Ti3Nb2Ru6Al [#25] was studied in HSEsol (remark: doubtful: the average over energy may be far from the value at the Fermi level itself, and can even change the other way), where its density of states within about 0.4 eV of the Fermi level equals 0.242 states/eV per atom. Within optPBE-vdW, Zr8Cr2FePt [#21] is found to have a density of states within about 0.4 eV of the Fermi level of 1.345 states/eV per atom and a spin polarisation near the Fermi level of -1.00 %.